DFT results

HSE06 gives a (100) thin film of CaRuP (thickness ≈ 12 Å, indices referred to the ordered cell, La substituted for the outermost Ca) a N(E) within ~0.2 eV of EF of 0.340 states/eV per atom. r2SCAN gives an ultrathin sheet of hexagonal VSe2 in P63/mmc, No. 194 (4 monolayers) a net magnetization of 0.35 μB per atom. HSE06 predicts that tetragonal Hf2TaSi2(100) in P4/mbm, No. 127 (16.9 Å slab) has a theoretical band-gap energy of 0.00 eV. LDA predicts that the (010) surface of GeSiN2O in Cc (8.5 Å film) has an EA of 4.42 eV. optPBE-vdW predicts that orthorhombic Au6InSn3(110) in Cmc21, No. 36 (13.9 Å slab) (remark: doubtful: it includes the strain energy of another functional's geometry) has a surface energy σ of 0.41 J/m2. HSEsol gives substitutional P on the N site (next to 6 Ti) in rhombohedral Ti4NbCN4 in R-3m, No. 166 (8.33% P-doped) a N(E) within ~0.4 eV of EF of 0.297 states/eV per atom. r²SCAN+rVV10 gives an ultrathin sheet of orthorhombic CoTeMoO6 in P21212, No. 18 (1L) (remark: not the ground state; doubtful) a me* of 1.76 m_0. r2SCAN predicts that substitutional Al on the Ga site (site 2 of 4) in tetragonal Ga7NAs6 in I-4m2, No. 119 (1 of 14 replaced) has a lattice parameter along the a axis of 3.904 Å, a unit-cell parameter c of 38.25 Å, a mean dopant–neighbour distance over the 4 closest atoms of 2.429 Å and a change in cell volume per atom of 0.044 %.